Simulation summary

A two-dimensional structure of monoclinic TiZr3Se2Te6 (P2/m, monoclinic) (1L nanosheet) was studied in r²SCAN+D3(BJ), where its energy of cleavage equals 0.4 J m-2. hexagonal ordered Sn0.5Ge0.5 (P63/mmc, hexagonal) was studied in AM05, where its calculated energy gap equals 0.0 eV. Within PET-OMat-S (machine-learned potential), BaAgInP2 (C2/m) is found to have an enthalpy of formation of -0.5 eV atom⁻¹. Within r²SCAN+rVV10, monoclinic ZnPt4Ir2La2 (C2/m, monoclinic) is found to have a D(E) averaged from about 0.4 eV below to about 0.4 eV above EF of 0.737 states/eV per atom.